According to HSE06 on r2SCAN+rVV10 geometries, Al/Ta co-doped tetragonal Hf0.5Zr0.5O2 (P42/nmc) with 12.5% Al and 12.5% Ta on the cation sites (cell and ions relaxed to zero stress, single Hf12Zr12Al4Ta4O64 SQS cell) (remark: not checked against measurements; the tetragonal cell is distorted, and is tetragonal only on average) has a computed band gap (counting any defect levels) of 5.25 eV. According to rev-vdW-DF2//r2SCAN+rVV10, the reaction O-H* + HfCp2Me2 → O-Hf(C5H5)2Me* + CH4 (HfCp2Me2 = bis(cyclopentadienyl)dimethylhafnium) at a full inhibitor layer of trimethoxy(propyl)silane (bound by Si(nPr)(OMe)3 + H* → SiC5H13O2* + CH4O; 2.8 per nm²), less one molecule per cell, on amorphous SiO2 with 4.1 OH/nm² (slab cell with a surface area of 1.45 nm²) (remark: not checked against measurements; one patch of a glass that a learned potential made; the slab has a lower form) has a transition-state energy (relative to the separated reactants) of 0.27 eV, an activation barrier (from the adsorbed state) of 0.99 eV, a shift of the transition-state energy by the inhibitor (inhibited less uninhibited surface, each at its best site) of 1.00 eV, a reaction energy (from the separated reactants to the adsorbed products) of -1.99 eV and a reaction energy (from the separated reactants to the separated products) of -1.68 eV. According to rev-vdW-DF2, the band of the O-H stretch of hydrogen-bonded OH2 bonded to Ga (the 3rd highest in wavenumber of 5 such; one mode per cell) on GaN(0001) surface with 75% of the surface Ga sites terminated by OH and 25% by H2O (A_cell = 1.0 nm²) (remark: the slab has an unscreened polarization field) has a harmonic wavenumber of 2769 cm-1. At the ωB97M-V//ωB97X-D3(BJ) level, the gas-phase dissociation iPrOH⁺ → (CH3)2COH + H⁺ (parent molecule: isopropanol) (remark: not checked against measurements) shows a dissociation energy at 0 K of 7.55 eV. At the r2SCAN+rVV10 level, In substituting for Te in free-standing monolayer 2H-MoTe2 (remark: a lower bound, as the guest's own compounds aren't counted; not checked against measurements) shows a formation energy when neutral (Mo-rich, with In from solid In) of 2.05 eV and a formation energy when neutral (Te-rich, with In from solid In) of 2.38 eV. According to r2SCAN+rVV10, AsH2(tBu) adsorbed on bare Cu(111) (associative (non-dissociative) adsorption at 1.14 nm⁻²) has a shortest bond from adsorbate As to surface Cu of 2.35 Å. At the r²SCAN level, the H_i–v_C center in 4H-CSi (space group P63mc) (4H polytype, charge -1, C1 symmetry, atom: the defect's H, with 2 Si as neighbours) shows an on-site force constant (stiffest axis, with all other atoms held) of 10.1 eV/Å², an on-site force constant (middle axis, with all other atoms held) of 3.81 eV/Å², an on-site force constant (softest axis, with all other atoms held) of 2.60 eV/Å² and a harmonic zero-point energy with H less that with D of 63 meV. According to LAK on r2SCAN geometries, an In atom (bonded to 6 O; 3.46 Å from the defect) at interstitial H (charge +1; as a hydroxyl; nearest metals Ga at 2.4 Å, Ga at 2.5 Å, In at 2.7 Å, Ga at 2.8 Å and In at 3.5 Å) in underdense amorphous InGaZnO4 of density 5.53 g/cm³ (remark: such values missed their lab check, which had only other elements; a learned potential made the glass; the sign means little, as η is near 1) has a quadrupole coupling C_Q of ¹¹⁵In of -141 MHz. At the PBEsol on r2SCAN geometries level, interstitial He atom at a coherent twin interface on the (111) plane of C (space group Fd-3m) (charge state 0) (remark: not checked against measurements) shows a segregation energy (on the lowest site in the fault, negative if bound) of -1.396 eV. According to r2SCAN + spin-orbit coupling, Zr2SnC MAX phase (space group P63/mmc) (r2SCAN structure) has a mean Fermi velocity of 7.11 ×10⁵ m/s. According to r2SCAN + Landauer transport, Ru substituting for Si at the (112)[1-10] symmetric tilt grain boundary in C11b MoSi2 (1.22 solute atoms per nm²) (remark: this method missed its lab check on pure metals' clean boundaries; may not be converged; sensitive to the cell, as the crystal has few channels) has a specific resistance added to the clean boundary's of 29.6 fΩ m², a specific resistance of 44.5 fΩ m², a mean electron reflection probability of 85.2 % and a Landauer conductance per area of 0.01917 ×10¹⁵ S/m². According to B3LYP-D4/C-PCM with 12 explicit outer waters, the [Co(C6H4N3)(H2O)5]2+ cation in aqueous media (octahedral, quintet, ligand bound by 1 ring N; ligand, in any protonation state: benzotriazole) (remark: a ligand is largely a radical, so the oxidation state is only formal; a species' energy may be somewhat high, as it was relaxed in another filling of its open shell) has a mean bond length from Co to the ligand's ring N of 2.118 Å, a mean bond length from Co to water of 2.149 Å, a number of hydrogen bonds donated to the outer waters of 9 and a number of hydrogen bonds accepted from the outer waters of 4. At the HSE06 on r2SCAN+rVV10 geometries level, SnS-structured monolayer SnSe (uniaxial strain ε = +2% (armchair), other in-plane axis fixed, optimized from a polar initial guess) (remark: not checked against measurements) shows a valence band maximum relative to the vacuum above (at 0.78 of the way from Γ to X) of -4.844 eV and a conduction band minimum relative to the vacuum above (at 0.84 of the way from Γ to Y) of -3.161 eV. According to ωB97X-D3(BJ), gaseous Ta(OH)⁻ (quartet, anion of: hydroxotantalum) has a harmonic wavenumber (mode 1 of 3 in ascending order) of 521 cm-1, a harmonic wavenumber (mode 2 of 3 in ascending order) of 577 cm-1 and a harmonic wavenumber (mode 3 of 3 in ascending order) of 3771 cm-1. At the B3LYP-D4/C-PCM level, the first intermediate in the aqueous oxidation of the Ge-Si bond of Ge(OSiH3)(SiH3)2-SiH3 (a cluster model of SiGe under its native oxide) by HO2⁻ (3 further explicit waters, etchant at 1 mol/L, multistep oxidation; at this point: adduct) shows a Ge-Si distance (bond to the leaving group) of 2.392 Å. At the PBE0-D3(BJ) level, the gas-phase reaction Rh(thd)(cod) + H2 → RhH(cod) + Hthd (cod: 1,5-cyclooctadiene, thd: 2,2,6,6-tetramethyl-3,5-heptanedionato) (remark: not checked against measurements; the saddle lies below the separated products; oxidative addition wasn't searched) shows an activation enthalpy at 298 K (one step, from separated reactants) of 99.0 kJ/mol and an activation entropy at 298 K and 1 bar (one step, from separated reactants) of -108 J/(mol K).